First-principles data

Q: What does PBEsol give for Sn2GeSi in Cm?
A: The shortest distance between two atoms is 2.539 Å.

Task: estimate the PBE result for GaAlSb2 in Cm (at a (11-20) biaxial strain of -1.5%).
Answer: lattice constant a 7.487 Å, lattice constant b 4.431 Å and lattice constant c 7.114 Å

Q: What does r2SCAN give for the (100) surface of C11b NbSi2 in I4/mmm (4.9 Å film) (remark: doubtful)?
A: The density of states within about 0.2 eV of the Fermi level is 0.493 states/eV per atom.

Q: What does r2SCAN+D3(BJ)-ATM give for lithium replacing gallium in Ga2Al3 in C2/m (substitution level 1/12) (remark: doubtful)?
A: The density of states within about 0.4 eV of the Fermi level is 0.343 states/eV per atom.

Task: estimate the PBEsol result for the (010) B27-TiB surface (film 4.6 angstroms in thickness).
Answer: density of states within about 0.2 eV of the Fermi level 0.880 states/eV per atom

Q: What does r2SCAN give for a neutral germanium-site vacancy (site 4 of 4) in GeSi2 in Cm (36-atom supercell)?
A: The computed gap between filled and empty levels is 0.000 eV.

Q: What does PBE give for a neutral silicon antisite on the titanium site (site 2 of 2) in Ti2SiGe in Pmmm (32-atom supercell)?
A: The mean outward shift of the defect site's first shell of neighbours is 0.013 Å and the largest shift of a host atom is 0.201 Å.

Q: What does PBEsol give for a nanosheet of WS2?
A: The ionization energy is 5.74 eV.

Task: estimate the HSE06 result for a neutral tellurium antisite on the mercury site in Cd2HgS2Te in P3m1 (24-atom supercell).
Answer: computed widest gap near the Fermi level 0.554 eV and computed gap between filled and empty levels 0.554 eV

Q: What does LAK give for a neutral aluminum antisite on the gallium site in GaAl2As3 in I-4m2 (supercell size: 30 atoms, reference: pure elements) (remark: doubtful: it includes the strain energy of another functional's geometry)?
A: The formation energy is -0.21 eV.

Q: What does PBEsol give for AuSbTe2 in R3m?
A: The density of states within about 0.4 eV of the Fermi level is 0.579 states/eV per atom.

Q: What does Stillinger-Weber (force field) give for the (110) zinc-blende CdS surface in F-43m (film 10.3 angstroms in thickness)?
A: The surface energy is 0.92 J/m².